DFT results

HSE06 predicts that CsScHgF$_6$ (space group P312) has a heat of formation of -3.02 eV/atom.
PBEsol predicts that NbPtCu (space group P$\bar{6}$m2) has a second-order elastic constant C$_{13}$ of 107.9 GPa, a second-order elastic constant C$_{33}$ of 453.1 GPa, a second-order elastic constant C$_{44}$ of 56.55 GPa, an isotropic Poisson ratio (VRH) of 0.336, a longitudinal wave velocity of the polycrystalline aggregate of 5.088 km s⁻¹ and a S-wave velocity of the polycrystalline material of 2.531 km s⁻¹.
OFR2 predicts that gamma-MoC has a N(E) within ~0.4 eV of E$_F$ of 0.224 states/eV per atom.
LDA predicts that Ir2Ni3Cu3Al8 (space group P4mm) has a N(E) within ~0.4 eV of E$_F$ of 0.336 states/eV per atom.
TASK gives MgGe2I6 (space group P-1) a calculated largest energy gap near the Fermi level of 3.020 eV and a calculated ε(lowest unoccupied) − ε(highest occupied) of 3.020 eV.
PBEsol gives TaMoNb$_4$W$_{10}$ (space group Amm2) a N(E) within ~0.4 eV of E$_F$ of 0.459 states/eV per atom and an energy relative to the composition-weighted average of TaNb$_2$W$_5$ and MoNb$_2$W$_5$ in their Cmcm forms of -0.313 meV atom⁻¹.
rVV10 gives a $\mathrm{Y_{Ta}}$ center in Hf$_2$TaS$_4$Se$_2$ (space group P3m1) (1-in-4 replacement) a N(E) within ~0.4 eV of E$_F$ of 0.224 states/eV per atom.
PBEsol gives CaMgSi2P4 (space group I-4) a softest optical mode frequency at q = 0 (negative if unstable) of 96.60 cm⁻¹.
WC gives a (11$\bar{2}$0)-oriented surface of BaNiGa$_2$ (space group R$\bar{3}$m) (film 10.4 angstroms in thickness) (remark: doubtful) a N(E) within ~0.2 eV of E$_F$ of 0.925 states/eV per atom.
LDA predicts that a (11$\bar{2}$0)-oriented surface of GaB$_2$P$_2$Sb (space group P3m1) (film 3.6 angstroms in thickness) (remark: doubtful: it includes the strain energy of another functional's geometry) has a surface formation energy of 0.78 J/m².
r2SCAN gives InCrBF$_6$ (space group P1) a heat of formation of -2.63 eV/atom.
r2SCAN gives a (311)-oriented surface of La$_2$NiGa$_6$ (space group Fm$\bar{3}$m) (film 10.6 angstroms in thickness) a work function φ of 3.73 eV.
MS1 gives a (100)-oriented surface of CrP$_2$ (space group C2/m) (film 7.1 angstroms in thickness) (remark: doubtful: it includes the strain energy of another functional's geometry) a surface formation energy of 1.54 J/m².
r2SCAN predicts that a (0001) film of Ba2NiF6 (about 9 Å thick (on the ordered crystal's own axes), with Sr for the outermost Ba) has a VBM depth below vacuum of 5.14 eV.
HSE06 predicts that a (100)-oriented surface of IrRh$_2$Co$_4$ (space group C2/m) (film 4.2 angstroms in thickness) (remark: doubtful: it includes the strain energy of another functional's geometry) has a surface formation energy of 2.00 J/m².
r2SCAN predicts that Fe substituting for Mn in Na2MnTiS4 (space group P2/m) (1 in 4) has a N(E) within ~0.4 eV of E$_F$ of 0.258 states/eV per atom and a maximum local spin moment of 4.287 μB.
r2SCAN+D4 gives the (111) surface of Cs2CeCl6 (space group Fm-3m) (12.2 Å film) an E$_{vac}$ − E$_{CBM}$ of 5.28 eV.
vdW-DF-cx gives Sc$_4$CNSeS (space group P2/m) (remark: doubtful: it includes the strain energy of another functional's geometry) an energy relative to the composition-weighted average of Sc$_4$CNSe$_2$ and Sc$_4$CNS$_2$ in their P2/m forms of 10.50 meV atom⁻¹.
LDA predicts that Zr$_3$Fe$_2$Si$_3$ (space group Cmcm) has a N(E) within ~0.4 eV of E$_F$ of 0.844 states/eV per atom.
AM05 predicts that Ba$_2$Ag$_5$BiS$_6$ (space group C2/m) has a calculated largest energy gap near the Fermi level of 1.185 eV and a calculated ε(lowest unoccupied) − ε(highest occupied) of 1.185 eV.
HSE06 predicts that a $\mathrm{Zn_{Li}}$ center (site 2 of 3) in Li$_3$NbO$_4$ (space group P2/c) (1-in-12 replacement) has a lattice parameter a of 5.097 Å, a unit cell dimension b of 6.093 Å, a unit-cell edge length c of 5.100 Å, an average of the 6 shortest interatomic distances from the doping site of 2.129 Å and a relative change in volume per atom of 1.929 %.
optB88-vdW gives AgCuAlGaSe$_4$ (space group Pm) (remark: doubtful: it includes the strain energy of another functional's geometry) an energy relative to the composition-weighted average of AgCuAl$_2$Se$_4$ and AgCuGa$_2$Se$_4$ in their Amm2 forms of 1.078 meV atom⁻¹.
HSE12 gives a (110)-oriented surface of Ti$_2$Fe (space group I4/mmm) (film 12.5 angstroms in thickness) a work function φ of 4.22 eV.
PBEsol predicts that a $\mathrm{Mg_{La}}^{0}$ center in CaMg$_6$La (space group P$\bar{6}$m2) (48-site supercell, all Δμ = 0 relative to the elemental phases) has a defect formation energy of 0.50 eV.